Calculated properties

[r2SCAN+rVV10] single Sr atom on freestanding pristine monolayer 1H-WS2, where it lands (remark: this method missed its lab check): perpendicular distance from the mid-plane of the sheet = 3.84 Å
[rev-vdW-DF2] one K atom on free-standing monolayer 1H-TaS2 with one Ta vacancy, at the transition state for passing through: perpendicular distance from the mid-plane of the sheet = 0.00 Å, net atomic charge of K from Bader analysis = 0.67 e, Hirshfeld atomic spin moment, K = 0.00 μB, spin moment of the whole cell (N↑ − N↓) = 0 μB, nearest-neighbour K–S distance = 2.84 Å, nearest-neighbour K–Ta distance = 3.33 Å
[r2SCAN+rVV10] lone Na atom on a substrate-free pristine InSe single layer, at the transition state for passing through: perpendicular distance from the mid-plane of the sheet = 1.93 Å, net atomic charge of Na from Bader analysis = 0.79 e, nearest-neighbour Na–Se distance = 2.56 Å, nearest-neighbour Na–In distance = 2.75 Å, energy required to deform the sheet = 1.15 eV
[r2SCAN+rVV10] one Cd atom on free-standing monolayer h-BN with a single B vacancy, where it lands (remark: this method missed its lab check): perpendicular distance from the mid-plane of the sheet = 1.54 Å
[r2SCAN+rVV10] Zr adatom on a free-standing 1H-MoSe2 monolayer with a V_Se2 column vacancy (top and bottom Se of the same column missing), where it lands (remark: this method missed its lab check): perpendicular distance from the mid-plane of the sheet = 1.96 Å
[r2SCAN+rVV10] single Li atom on freestanding pristine monolayer 1H-WSe2, at the transition state for passing through: perpendicular distance from the mid-plane of the sheet = 0.33 Å, net atomic charge of Li from Bader analysis = 0.80 e, Hirshfeld atomic spin moment, Li = 0.03 μB, spin moment of the whole cell (N↑ − N↓) = 1 μB, nearest-neighbour Li–W distance = 2.27 Å, nearest-neighbour Li–Se distance = 2.30 Å
[rev-vdW-DF2] single Pt atom on freestanding pristine monolayer 1H-TaS2, at its deepest site: perpendicular distance from the mid-plane of the sheet = 1.56 Å, net atomic charge of Pt from Bader analysis = -0.28 e, Hirshfeld atomic spin moment, Pt = 0.00 μB, spin moment of the whole cell (N↑ − N↓) = 0 μB, nearest-neighbour Pt–S distance = 2.27 Å, nearest-neighbour Pt–Ta distance = 2.47 Å
[r2SCAN+rVV10] single xenon atom on a perfect, unsupported hexagonal SiO2 double layer, at the transition state for passing through: perpendicular distance to the sheet mid-plane = 2.05 Å, net atomic charge of Xe from Bader analysis = 0.05 e, smallest separation between the guest xenon and any oxygen atom of the host sheet = 2.83 Å, smallest separation between the guest xenon and any silicon atom of the host sheet = 3.13 Å, in-plane dilation Δr of the opening, as the mean displacement of the closest atoms away from the guest = 0.13 Å, maximum displacement magnitude u_max among sheet atoms = 0.22 Å
[r2SCAN+rVV10] one titanium atom on an unsupported, defect-free monolayer of 1T-TiS2, at the transition state for passing through: perpendicular distance from the mid-plane of the sheet = 0.59 Å, net atomic charge of Ti from Bader analysis = 1.54 e, Hirshfeld atomic spin moment, Ti = 0.02 μB, spin moment of the whole cell (N↑ − N↓) = 1.97 μB, nearest-neighbour Ti–S distance = 2.29 Å, shortest Ti–Ti interatomic distance = 2.52 Å
[r2SCAN+rVV10] one Sn atom on suspended graphene containing a single C vacancy, where it lands (remark: this method missed its lab check): perpendicular distance from the mid-plane of the sheet = 1.68 Å
[r2SCAN+rVV10] one cesium atom on an unsupported, defect-free monolayer of 1T-ZrS2, at the transition state for passing through: perpendicular distance from the mid-plane of the sheet = 0.34 Å, net atomic charge of Cs from Bader analysis = 0.72 e, Hirshfeld atomic spin moment, Cs = 0.03 μB, spin moment of the whole cell (N↑ − N↓) = 1 μB, nearest-neighbour Cs–S distance = 2.98 Å, nearest-neighbour Cs–Zr distance = 3.07 Å
[r2SCAN+rVV10] one Pt atom on free-standing single-layer h-BN with a tetravacancy (one N and its three neighbours) where O replaces each of the 6 rim atoms, at the transition state for passing through: perpendicular distance from the mid-plane of the sheet = 0.00 Å, net atomic charge of Pt from Bader analysis = -0.01 e, Hirshfeld atomic spin moment, Pt = 0.00 μB, spin moment of the whole cell (N↑ − N↓) = 0 μB, nearest-neighbour Pt–O distance = 2.57 Å, nearest-neighbour Pt–B distance = 2.95 Å
[r2SCAN+rVV10] single Sb atom on free-standing graphene with a one-ring six-atom hole, where it lands (remark: this method missed its lab check): perpendicular distance from the mid-plane of the sheet = 0.52 Å
[rev-vdW-DF2] one Pt atom on free-standing pristine monolayer 1H-NbS2, where it lands (remark: the same calculation in r2SCAN+rVV10 missed its lab check): perpendicular distance from the mid-plane of the sheet = 2.73 Å
[r2SCAN+rVV10] Sc adatom on free-standing graphene with a tetravacancy (one C and its three nearest neighbours removed), at the transition state for passing through: perpendicular distance from the mid-plane of the sheet = 0.67 Å, net atomic charge of Sc from Bader analysis = 1.49 e, Hirshfeld atomic spin moment, Sc = 0.79 μB, spin moment of the whole cell (N↑ − N↓) = 1 μB, nearest-neighbour Sc–C distance = 2.30 Å, energy required to deform the sheet = 0.42 eV
[r2SCAN+rVV10] single Ca atom on suspended 1H-MoS2 monolayer with a 21.8° 5-7 tilt grain boundary having S-S bonds, at the transition state for passing through: perpendicular distance from the mid-plane of the sheet = 0.00 Å, net atomic charge of Ca from Bader analysis = 1.26 e, Hirshfeld atomic spin moment, Ca = 0.09 μB, spin moment of the whole cell (N↑ − N↓) = 2 μB, nearest-neighbour Ca–S distance = 2.60 Å, nearest-neighbour Ca–Mo distance = 2.74 Å